Formula & Space group & Case & Functional & Remark & Result \\
\hline
monoclinic hafnium dioxide & P21/c, No. 14 & W-for-Hf substitution, total magnetization (μB): 2 for q = 0, 3 for q = -1 & r²SCAN & the host also self-traps holes; from an extrapolated curve; such barriers missed their lab check, and real ones can be far lower & classical hole trapping barrier from configuration-coordinate potential energy curves, defect charge -1 before capture 2.26 eV; Marcus barrier for hole capture in charge state -1 1.73 eV \\
gallium(III) nitride & - & Re-for-Ga substitution, total magnetization (μB): 1 for q = +3, 2 for q = +2 & r²SCAN & such barriers missed their lab check, and real ones can be far lower & classical electron capture barrier at charge +3 from the configuration coordinate diagram 1.47 eV; Marcus barrier for electron capture in charge state +3 1.46 eV; classical hole trapping barrier from configuration-coordinate potential energy curves, defect charge +2 before capture 0.11 eV; Marcus barrier for hole capture in charge state +2 0.11 eV \\
beta-silicon nitride & - & Fe interstitial defect, spin-polarized, total moment 3 μB at charge state -1 and 2 μB at charge state -2, not the lowest-energy structure but a metastable one at charge state -2 & r²SCAN & such barriers missed their lab check, and real ones can be far lower & classical electron capture barrier at charge -1 from the configuration coordinate diagram 0.01 eV; Marcus barrier for electron capture in charge state -1 0.00 eV \\
diamond cubic Si & Fd-3m & As on Si's site next to interstitial C, net spin 1 μB at charge 0 and 0 μB at charge -1 & DD-r²SCAN & it has rearranged away from the named sites; such barriers missed their lab check, and real ones can be far lower & classical electron capture barrier at charge 0 from the configuration coordinate diagram 0.16 eV; Marcus barrier for electron capture in charge state 0 0.15 eV; Marcus barrier for hole capture in charge state -1 1.42 eV \\
quartz (silicon dioxide) & P3221, No. 154 & As-for-O substitution, total magnetization (μB): 0 for q = +3, 1 for q = +2 & r²SCAN & it has rearranged away from the named sites; an unsure charge correction; a lower state was found; such barriers missed their lab check, and real ones can be far lower & classical hole trapping barrier from configuration-coordinate potential energy curves, defect charge +2 before capture 0.34 eV; Marcus barrier for hole capture in charge state +2 0.29 eV \\
InGaZnO4 & P2/m & Cr on Ga's site, with its cations ordered, net spin 2 μB at charge +1 and 3 μB at charge 0 & DD-r²SCAN & such barriers missed their lab check, and real ones can be far lower & classical electron capture barrier at charge +1 from the configuration coordinate diagram 0.02 eV; Marcus barrier for electron capture in charge state +1 0.03 eV; classical hole trapping barrier from configuration-coordinate potential energy curves, defect charge 0 before capture 0.16 eV; Marcus barrier for hole capture in charge state 0 0.11 eV \\
4H-SiC & P63mc & Ti on Si's site, on the quasi-cubic site of Si, net spin 0 μB at charge 0 and 1 μB at charge -1 & r²SCAN & one charge would lose its carrier to a band; such barriers missed their lab check, and real ones can be far lower & classical electron capture barrier at charge 0 from the configuration coordinate diagram 0.16 eV \\
sinoite (disilicon dinitride oxide) & - & Si-site vacancy, spin-polarized, total moment 0 μB at charge state -2 and 1 μB at charge state -3, not the lowest-energy structure but a metastable one at charge state -3 & r²SCAN & a lower electronic state was found; the carrier changes its orbital on the way; one vibration describes it poorly; from an extrapolated curve; such barriers missed their lab check, and real ones can be far lower & classical electron capture barrier at charge -2 from the configuration coordinate diagram 0.09 eV \\